Simulation summary

Si(100)-(2×1) with H-Si-Si-H surface dimers (one H per dimer atom), reaction Si-H* + AsH3 → Si-AsH2* + H2, 1.18 nm² cell; r²SCAN+rVV10; final-state (FS) bond length of the new As–Si bond: 2.38 Å
clean (001) surface of silicon with 2×1 periodicity, reaction AsH3(g) → AsH2* + H* (dissociative adsorption; AsH2 goes to the Si atom and H to the Ge atom) at neighbouring atoms of two dimers in one row (bare Si and bare Ge), 2.36 nm² cell; r²SCAN+rVV10 (remark: a state with two lone dangling bonds may have a lower, spin-polarized form); formed As-Si bond length in the final state (FS): 2.38 Å; formed H-Ge bond length in the final state (FS): 1.53 Å